{"compound": "Ca₂MgAl₃", "space_group": "R3̄m", "method": "r²SCAN", "width of the hyperbolic range of photon energy [eV]": 0.00, "chroma C*": 5, "lightness L*": 82, "redness a*": 5, "yellowness b*": 1, "least plasma energy over polarisations [eV]": 4.75}
{"compound": "BaPd2P4", "space_group": "I4/mmm", "method": "r²SCAN+rVV10", "width of the hyperbolic range of photon energy [eV]": 0.00, "chroma C*": 11, "lightness L*": 68, "redness a*": -2, "yellowness b*": 11, "least plasma energy over polarisations [eV]": 2.62}
{"compound": "GeNbS₄", "space_group": "Pm", "method": "r²SCAN", "width of the hyperbolic range of photon energy [eV]": 0.59, "chroma C*": 4, "lightness L*": 47, "redness a*": 2, "yellowness b*": -3, "least plasma energy over polarisations [eV]": 0.05}
{"compound": "ScGaAl2", "space_group": "P4/mmm", "method": "r²SCAN", "width of the hyperbolic range of photon energy [eV]": 0.00, "chroma C*": 3, "lightness L*": 84, "redness a*": -3, "yellowness b*": -2, "least plasma energy over polarisations [eV]": 5.95}
{"compound": "Li₂Cd₂Zn", "space_group": "P4/m", "method": "r²SCAN", "width of the hyperbolic range of photon energy [eV]": 0.00, "chroma C*": 3, "lightness L*": 90, "redness a*": -1, "yellowness b*": -2, "least plasma energy over polarisations [eV]": 6.63}
{"compound": "Nb₆PtCu", "space_group": "Pm3̄", "method": "r²SCAN", "width of the hyperbolic range of photon energy [eV]": 0.00, "chroma C*": 3, "lightness L*": 84, "redness a*": 2, "yellowness b*": -3, "least plasma energy over polarisations [eV]": 3.50}
{"compound": "Na₃Li₂Hg₃", "space_group": "P6₃/mcm", "method": "r²SCAN", "width of the hyperbolic range of photon energy [eV]": 0.00, "chroma C*": 1, "lightness L*": 93, "redness a*": -1, "yellowness b*": -1, "least plasma energy over polarisations [eV]": 4.14}
{"compound": "CsCl-type zinc telluride", "method": "r²SCAN+rVV10", "width of the hyperbolic range of photon energy [eV]": 0.00, "chroma C*": 12, "lightness L*": 84, "redness a*": -7, "yellowness b*": 9, "least plasma energy over polarisations [eV]": 8.85}